{"formula": "(331) thiospinel CuFeCr₄S₈ surface", "case": "terminated by half a plane of S, with Cr, Fe, half a plane of S, 2 S, 2 Cr (out of 3 Cr) and 2 S beneath, from the bulk band edges", "xc": "r2SCAN meta-GGA", "E_vac − E_VBM [eV]": 5.83}
{"formula": "TmPt2Si2", "sg": "I4/mmm", "case": "(101) surface, ending in Pt over Si", "xc": "r2SCAN meta-GGA", "work function φ [eV]": 5.03}
{"formula": "monoclinic CdSnSbP", "sg": "Cc, monoclinic", "case": "O-for-P substitution (O_P), Δμ at the growth limit of lowest defect ΔH_f", "xc": "r2SCAN+rVV10 with HSE06 band edges", "remark": "further charges may be stable", "charge-state +1 formation energy (E_F at the VB maximum) [eV]": 1.71, "charge-state 0 formation energy (E_F at the VB maximum) [eV]": 2.08, "charge-state -1 formation energy (E_F at the VB maximum) [eV]": 2.36}
{"formula": "monoclinic Tl₃InS₂", "sg": "C2/m, monoclinic", "xc": "r2SCAN+rVV10", "average volume per atom [Å³ per atom]": 28.6}
{"formula": "(10-11) rhombohedral Ba₆Ga₅O surface", "sg": "R-3c, rhombohedral", "case": "terminated by half a plane of O, with Ga beneath", "xc": "r2SCAN meta-GGA", "direction-averaged surface stress (tensile positive) [N/m]": 0.1}
{"formula": "BaSrO (Ba content 63.1%)", "sg": "Fm-3m, cubic", "case": "random mixed crystal", "xc": "HSE06 hybrid DFT", "calculated SOC-corrected band gap [eV]": 3.65, "calculated band gap bowing parameter [eV]": 0.89}
{"formula": "(20-1) monoclinic C₈H₁₄N₂O₉Sr surface", "sg": "C2/c, monoclinic", "case": "terminated by 2 H (out of H₂O), with HO₂ beneath, from the bulk band edges", "xc": "r2SCAN+rVV10", "CBM depth below vacuum [eV]": 1.63}
{"formula": "orthorhombic Ba₃SrO₄", "sg": "Cmmm, orthorhombic", "case": "La-for-Sr substitution (La_Sr)", "xc": "HSE06 hybrid DFT", "remark": "further charges may be stable", "donor level (+/0) above E_v [eV]": 3.40, "donor level (+/0) below E_c [eV]": 0.00}
{"formula": "monoclinic AlTaO₄", "sg": "C2/m, monoclinic", "case": "Cl-for-O substitution (Cl_O), 4i site at (0.14, 0, 0.03), under the growth conditions most favorable for the defect", "xc": "r2SCAN with HSE06 band edges", "charge-state +1 formation energy (E_F at the VB maximum) [eV]": -2.14, "charge-state 0 formation energy (E_F at the VB maximum) [eV]": 2.65, "charge-state -1 formation energy (E_F at the VB maximum) [eV]": 9.03}
{"formula": "PbBiO2F", "sg": "P3m1", "xc": "r2SCAN+rVV10", "E_exf per unit area [meV/Å^2]": 40.0, "energy of exfoliation [meV per atom]": 108, "interlayer binding energy without relaxation of the isolated layer [meV/Å^2]": 81.7, "work function difference ΔΦ between the two faces of the monolayer [eV]": 1.72, "geometric thickness of one layer (without vdW radii) [angstrom]": 3.82}
{"formula": "orthorhombic Ba(SCN)Cl·H₂O", "sg": "Pnma, orthorhombic", "xc": "HSE06 hybrid DFT", "calculated E_g (monolayer) [eV]": 5.52}
{"formula": "(10-10) hexagonal GdAgSi surface", "sg": "P-62m, hexagonal", "case": "terminated by half a plane of GdAgSi, with Ag beneath", "xc": "r2SCAN meta-GGA", "γ_surf [J m⁻²]": 1.45}
{"formula": "orthorhombic Ga₂Al₂As₂O₉", "sg": "Pbam, orthorhombic", "case": "Ga antisite on the As site (Ga_As)", "xc": "r2SCAN with HSE06 band edges", "remark": "further charges may be stable", "acceptor level (0/-) above E_v [eV]": 3.23, "acceptor level (0/-) below E_c [eV]": 1.77, "double acceptor level (-/2-) above E_v [eV]": 4.14, "double acceptor level (-/2-) below E_c [eV]": 0.86}
{"formula": "(110) orthorhombic Cd₃ZnO₄ surface", "sg": "Pmn2₁, orthorhombic", "case": "ZnO-terminated, with CdO beneath", "xc": "r2SCAN meta-GGA", "γ_surf [J m⁻²]": 0.99}
{"formula": "monoclinic ScGa₇N₈", "sg": "Cm, monoclinic", "case": "Ga monovacancy (V_Ga), crystallographic site 4b, atomic coordinates (0.34, 0.25, 0.17)", "xc": "r2SCAN with HSE06 band edges", "remark": "further charges may be stable", "no-phonon line energy for electron trapping by the defect in charge state 0 [eV]": 1.77, "lattice relaxation energy for electron capture by the 0 charge state [eV]": 0.42, "avg. phonon energy (e⁻ capture at q = 0) [meV]": 54, "Huang–Rhys factor (lower bound) for electron capture in the 0 charge state": 7.8, "classical electron capture barrier ΔE_b (initial charge 0) [eV]": 1.07, "emission maximum assuming radiative electron capture by a center of charge 0 [eV]": 1.35}
{"formula": "alpha-quartz SiO₂", "case": "Hf–C defect pair (Hf_Si–C_Si)", "xc": "PBE0", "remark": "C_Si–Hf_Si(-2) can rearrange into a lower defect; C_Si–Hf_Si(-2) has rearranged away from the named sites; the host may rearrange around C_Si–Hf_Si(-2); C_Si–Hf_Si can rearrange into a lower defect", "transition level (0/2-) above E_v [eV]": 7.16}